| crystal | symmetry | case | theory | remark | ¹⁴N → ¹⁵N isotope shift of the harmonic frequency with both defect N atoms substituted [cm^-1] |
|---|---|---|---|---|---|
| polar orthorhombic hafnium dioxide | Pca2₁ | nitrogen substitutional on oxygen neighboring a nitrogen substitutional on oxygen, charge +3, at a 3-fold site of O and a 4-fold site of O, C1 symmetry, local vibrational mode: the only one, mainly a stretch of N-N | r²SCAN | its lab check passed, but had no case like this | -65.0 |